Computed values

CuAu-ordered InGaP2 in P-4m2
functional: PBE+D3
remark: doubtful: it includes the strain energy of another functional's geometry
mixing energy relative to InP and GaP in the F4̄3m structure: 18.79 meV per atom